Calculated properties

Task: estimate the HSE06 on r2SCAN geometries result for an O atom (bonded to 2 In and 2 Ga; to 1 In and 2 Ga without the defect; 3.04 Å from the defect) at an O vacancy holding two H (charge +2; as one H on metal and a hydroxyl; the missing O was bonded to 2 Ga and 2 Zn; nearest metals Ga at 1.8 Å, Ga at 1.9 Å, Zn at 2.6 Å, Zn at 3.4 Å and Zn at 3.6 Å) in amorphous InGaZnO4 of low density (5.24 g/cm³) (remark: such values missed their lab check; a learned potential made the glass; includes a lasting rearrangement of the glass).
Answer: quadrupole coupling C_Q of ¹⁷O -3.33 MHz